{"compound": "t-HfO2", "system": "cobalt incorporated on the hafnium sublattice", "method": "DFT-HSE06", "remark": "this charge state isn't settled", "r_min(Co–O), charge state q = +7 [angstrom]": 1.74, "off-center distance of the Co dopant, charge state +7 [angstrom]": 0.42, "r_min(Co–O), charge state q = +5 [angstrom]": 1.77, "off-center distance of the Co dopant, charge state +5 [angstrom]": 0.54, "r_min(Co–O), charge state q = -1 [angstrom]": 1.90, "off-center distance of the Co dopant, charge state -1 [angstrom]": 0.05}